| formula | case | method | remark | elastic constant C44 [GPa] | elastic constant C55 [GPa] | elastic constant C66 [GPa] |
|---|---|---|---|---|---|---|
| polar orthorhombic (Pca21) Hf0.5Zr0.5O2 with Al on 3.12% of the cation sites, Ga on 3.12% of the cation sites and compensating vacancies on 1.56% of the O sites | stress-free, one quasi-random Hf15Zr15AlGaO63 cell, single domain, axis 1 the long one and 3 along the polarization as counted from fluorite | r2SCAN meta-GGA | not checked against measurements | 70 | 60 | 96 |
| polar orthorhombic (Pca21) Hf0.5Zr0.5O2 with Sc on 12.5% of the cation sites and Ta on 12.5% of the cation sites | cell and ions relaxed to zero stress, single Hf12Zr12Sc4Ta4O64 SQS cell, single-domain state, 1 along the long axis, 3 along P measured from the fluorite phase | DFT (PBEsol) | not checked against measurements | 84 | 85 | 124 |
| polar orthorhombic (Pca21) Hf0.25Zr0.75O2 with uncompensated vacancies on 1.56% of the O sites | stress-free, one quasi-random Zr24Hf8O63 cell, single domain, axis 1 the long one and 3 along the polarization as counted from fluorite | DFT (PBEsol) | not checked against measurements | 84 | 87 | 124 |
| polar orthorhombic (Pca21) HfO2 with Si on 6.25% of the cation sites and uncompensated vacancies on 1.56% of the O sites | stress-free, one quasi-random Hf30Si2O63 cell, single domain, axis 1 the long one and 3 along the polarization as counted from fluorite | DFT-LDA | not checked against measurements | 91 | 73 | 117 |
| vacancy-compensated Gd-doped Pca2₁ Hf0.5Zr0.5O2, Gd on 6.25% of cation sites and vacancies on 1.56% of O sites | cell and ions relaxed to zero stress, single Hf15Zr15Gd2O63 SQS cell, single-domain state, 1 along the long axis, 3 along P measured from the fluorite phase | r2SCAN+rVV10 | not checked against measurements | 87 | 82 | 117 |
| vacancy-compensated Ga-doped Pca2₁ ZrO2, Ga on 6.25% of cation sites and vacancies on 1.56% of O sites | (001) film, +1% biaxial strain, Zr30Ga2O63 SQS cell, single domain, axis 1 = long axis, axis 3 ∥ P (fluorite reference) | DFT-LDA | not checked against measurements | 68 | 58 | 93 |
| polar orthorhombic (Pca21) ZrO2 with Y on 3.12% of the cation sites and F on 1.56% of the anion sites | stress-free, one quasi-random Zr31YO63F cell, single domain, axis 1 the long one and 3 along the polarization as counted from fluorite | r2SCAN+rVV10 | not checked against measurements | 87 | 88 | 123 |
| Ge-alloyed polar Pca2₁ Hf0.5Zr0.5O2 with Ge on 6.25% of cation sites | (001) film, -3% biaxial strain, Hf15Zr15Ge2O64 SQS cell, single domain, axis 1 = long axis, axis 3 ∥ P (fluorite reference) | r2SCAN+rVV10 | not checked against measurements | 98 | 103 | 147 |
| polar orthorhombic (Pca21) HfO2 with Ce on 6.25% of the cation sites | (001) film at +3% biaxial strain, one quasi-random Hf30Ce2O64 cell, single domain, axis 1 the long one and 3 along the polarization as counted from fluorite | DFT-LDA | not checked against measurements | 86 | 68 | 102 |
| polar Pca2₁ phase of HfO2 with 6.25 cat.% V and N on 3.12% of anion sites | cell and ions relaxed to zero stress, single Hf30V2O62N2 SQS cell, single-domain state, 1 along the long axis, 3 along P measured from the fluorite phase | DFT-LDA | not checked against measurements | 90 | 88 | 134 |
| polar orthorhombic (Pca21) Hf0.5Zr0.5O2 with Ga on 6.25% of the cation sites and compensating vacancies on 1.56% of the O sites | (001) film at 0% biaxial strain, one quasi-random Hf15Zr15Ga2O63 cell, single domain, axis 1 the long one and 3 along the polarization as counted from fluorite | DFT (PBEsol) | not checked against measurements | 70 | 65 | 103 |
| polar orthorhombic (Pca21) ZrO2 with Ca on 3.12% of the cation sites and Ta on 6.25% of the cation sites | stress-free, one quasi-random Zr29Ta2CaO64 cell, single domain, axis 1 the long one and 3 along the polarization as counted from fluorite | DFT (PBEsol) | not checked against measurements | 80 | 83 | 119 |